First-principles data

When MgPt2Ga (#194) is calculated with PBEsol, the density of states within about 0.2 eV of the Fermi level is 0.346 states/eV per atom, the shear modulus (Hill average) is 46.57 GPa, the Young's modulus (Hill average) is 126.4 GPa, the elastic constant C11 is 220.5 GPa, the elastic constant C12 is 115.8 GPa and the elastic constant C13 is 114.8 GPa.
When WRu2Al (#123) is calculated with vdW-DF2, the density of states within about 0.2 eV of the Fermi level is 0.564 states/eV per atom and the mean Fermi velocity is 4.889 10⁵ m/s.